First-principles data

formula, space group, system, theory, remark, calculated band gap [eV]
ZnSiO₃, R3c, -, HSE06 hybrid DFT, -, 5.79
Hf2Zr4Si3, Amm2, -, HSE06 hybrid DFT, -, 0.00
IrSr₂, -, "(110)-cut slab, roughly 8 Å in thickness, outermost Ir sites occupied by Pt", r2SCAN meta-GGA, -, 0.00
LiKO, Cmce, "(010)-oriented surface, 9.5 Å thin film", HSE06 hybrid DFT, -, 2.91
TaHf₂Se₆, R3̄, "free-standing 2D crystal, 4 ML", HSE06+D3(BJ), -, 0.00
AgW, Cmme, "(110)-oriented surface, 10.3 Å thin film", HSE06 hybrid DFT, -, 0.00
AuNaSe₂, P2₁/c, "(010)-oriented surface, 16.7 Å thin film", HISS, -, 1.01
Ruddlesden-Popper Fe₂Sr₃O₆, -, "(101)-oriented surface, 7.5 Å thin film", HSEsol, not the ground state, 2.06